First-principles data

baddeleyite-type scandium oxyfluoride; HSE06 with spin-orbit coupling where it matters, at 300 K; density of states effective mass of holes calculated with the HSE06 hybrid functional 8.03 m_e
BeSnAsP (Cc); HSE06 with spin-orbit coupling where it matters, at 300 K; density of states effective mass of holes calculated with the HSE06 hybrid functional 0.34 m_e